* ZrGa2-type TiAl<sub>2</sub>, neutral point defect C<sub>i</sub>, 36-atom cell, Ti-rich: DFT-LDA (remark: doubtful: it includes the strain energy of another functional's geometry) energy of formation 0.1 eV
* Hf<sub>3</sub>ZrS<sub>5</sub>Se<sub>3</sub> (space group Cm), neutral point defect Va<sub>Se</sub> (site 1 of 3), 24-atom cell: r²SCAN+D3(BJ)-ATM (remark: doubtful: the moment doesn't fit the electron count, so bands are partly filled on this k-mesh) net spin magnetization integrated over the cell 1.447 μB, maximum atom-resolved spin moment 0.135 μB
* wurtzite ZnSe(10-10) surface (space group P6<sub>3</sub>mc), 13.8 Å film: DFT (PBEsol) mean nearest-neighbor separation 2.401 Å, geometric slab thickness excluding atomic radii 11.90 Å, shortest interatomic contact 2.323 Å
* indium aluminum sulfide (InAlS<sub>3</sub>) (space group R-3), (10-10) facet, 7.3 Å film: DFT-LDA (remark: doubtful: it includes the strain energy of another functional's geometry) surface energy σ 0.5 J/m^2
* ordered Ge<sub>0.75</sub>Sn<sub>0.25</sub> (space group P3m1), point defect Al<sub>Ge</sub> (next to 1 Ge and 3 Sn), 1 in 27: DFT (PBEsol) average DOS within approximately ±0.4 eV of the Fermi level 0.137 states/eV per atom
* indium aluminum selenide (InAlSe<sub>3</sub>) (space group R3c): DFT (PBEsol) lattice parameter a 6.643 Å, c-axis lattice parameter 17.76 Å, mass density 5.559 g/cm^3, mean nearest-neighbor separation 2.560 Å, shortest interatomic contact 2.534 Å
* body-centered cubic K(110) surface, 11.1 Å film: DFT (PBEsol) surface energy σ 0.1 J/m^2; vs measured: K (bcc, Im-3m): mean surface energy 0.149 J/m²
* Nb<sub>4</sub>C<sub>3</sub>N (space group Pm-3m): DFT (PBE) average DOS within approximately ±0.4 eV of the Fermi level 0.404 states/eV per atom